Computed values

Q: What does HISS give for a nanosheet of Sn3Zr2S7Se3 (Cm) (2-layer-thick film)?
A: The electron affinity χ is 5.22 eV.

Task: estimate the DFT (r2SCAN) result for Ge_P (site 4 of 4) in GaIn2P3 (Pmm2) (1/12 substitution).
Answer: cell length a 4.024 Å, unit cell dimension b 12.25 Å, c-axis length 5.842 Å, mean dopant-site bond length (CN = 4) 2.588 Å and volumetric strain based on volume per atom 0.891 %

Task: estimate the hybrid DFT (HSE06) result for Zr_Ta (next to 5 Al, 7 Cu, 3 Ta and 1 W) in Al4Cu4WTa3 (Cm) (doped with 16.7% zirconium) (remark: doubtful: the average over energy may be far from the value at the Fermi level itself, and can even change the other way).
Answer: DOS within ~0.4 eV of E_F 0.327 states/eV per atom

Q: What does hybrid DFT (HSE06) give for the (1 0 0) facet of CaO2 (Pna2_1) (7.0 Å thick film)?
A: The average nearest-neighbour interatomic distance is 1.739 Å, the separation of the film's two opposite outermost atomic planes is 5.275 Å and the shortest nearest-neighbor distance is 1.453 Å.

Q: What does DFT (r2SCAN) give for NbNiO4 (I4_1md)?
A: The maximum spin magnetic moment on a single atom is 0.967 μB.

Q: What does DFT (r2SCAN) give for Bi_Fe in FeNa6S4 (P6_3mc) (1/4 substitution) (remark: doubtful: the run may have ended in a false, metastable or unconverged electronic or spin state)?
A: The DOS within ~0.4 eV of E_F is 0.206 states/eV per atom and the spin polarisation near the Fermi level is -92.88 %.

Q: What does DFT (r2SCAN) give for Sn2Ag4La3Ge2 (C2/m)?
A: The volume per atom is 23.7 A^3/atom.

Q: What does DFT (r2SCAN) give for Al_Sn in L12 SnNi3 (1/8 substitution)?
A: The energy of substitution is -0.91 eV.

Q: What does HLE17 give for Ir_Co in AlCo2Si2 (P-3m1) (1/18 substitution)?
A: The DOS within ~0.4 eV of E_F is 0.322 states/eV per atom.

Q: What does DFT (r2SCAN) give for Ge substituting for Al (site 2 of 6) in Re4Al11 (P-1) (4.55% Ge)?
A: The DOS within ~0.4 eV of E_F is 0.180 states/eV per atom.

Q: What does SCAN+rVV10 give for the (0 0 1) facet of MgNaCsO2 (C2/c) (9.7 Å thick film) (remark: doubtful: it includes the strain energy of another functional's geometry)?
A: The E_surf is 0.85 J/m2.

Task: estimate the hybrid DFT (HSE06) result for the (0 0 1) facet of WNbB (Cmcm) (6.3 Å thick film).
Answer: work function 3.67 eV

Task: estimate the SevenNet-0 (machine-learned potential) result for the (1 0 0) facet of Ti2HfSiO8 (Imm2) (9.6 Å thick film).
Answer: E_surf 0.64 J/m2

Task: estimate the optB88-vdW result for a nanosheet of RuI3 (R-3) (3-layer-thick film).
Answer: DOS within ~0.2 eV of E_F 1.376 states/eV per atom

Q: What does TM give for Te_S in orthorhombic AgCNS (1/8 substitution) (remark: doubtful: it includes the strain energy of another functional's geometry)?
A: The energy of substitution is 0.81 eV.

Q: What does MACE-MPA-0 (machine-learned potential) give for Ga12Mn (Im-3)?
A: The longitudinal acoustic velocity (polycrystalline average) is 3.418 km s⁻¹, the transverse acoustic velocity v_T in polycrystalline form is 1.698 km s⁻¹ and the Θ_D (elastic) is 218.2 K.

Task: estimate the hybrid DFT (HSE06) result for the (110) surface of Rb2ReBr6 (Fm-3m) (11.1 Å film) (remark: not the ground state).
Answer: calculated E_gap 2.64 eV

Task: estimate the DFT (r2SCAN) result for the (1 1 0) facet of CoPS (Pmn2_1) (13.3 Å thick film).
Answer: electron affinity χ 4.91 eV

Q: What does DFT (r2SCAN) give for the (1 1 0) facet of AgTiZr (P4/nmm) (9.8 Å thick film)?
A: The E_surf is 1.77 J/m2.

Task: estimate the MACE-MPA-0 (machine-learned potential) result for Li8Be4SnGe3 (P-43m).
Answer: G_Hill 48.20 GPa, isotropic Young's modulus in the Voigt–Reuss–Hill (VRH) scheme 113.1 GPa, highest Gamma-point phonon wavenumber of the calculated cell 460.6 cm-1, ΔE_mix vs. F-43m Li2BeSn and F-43m Li2BeGe 6.369 meV/atom, Poisson's ratio (Voigt–Reuss–Hill average) 0.173 and longitudinal acoustic velocity (polycrystalline average) 5.887 km s⁻¹

Task: estimate the r²SCAN+rVV10 result for Cl substituting for F (site 1 of 3) in NiBF5 (C2/c) (1 in 20) (remark: not the ground state; doubtful: the cell isn't fully relaxed).
Answer: total spin magnetic moment of the cell 8 μB and maximum spin magnetic moment on a single atom 1.768 μB

Q: What does DFT (r2SCAN) give for the (1 0 0) facet of AlGaAu2Ba (I-4m2) (6.7 Å thick film)?
A: The work function is 3.26 eV.

Q: What does DFT (r2SCAN) give for a neutral Ti vacancy in TiRuO3 (R-3) (40-atom cell)?
A: The average outward breathing displacement of the defect's nearest neighbours is 0.151 Å and the max. displacement of host atoms is 0.343 Å.

Q: What does DFT (PBEsol) give for TaMoN (P4/nmm)?
A: The DOS within ~0.4 eV of E_F is 0.246 states/eV per atom.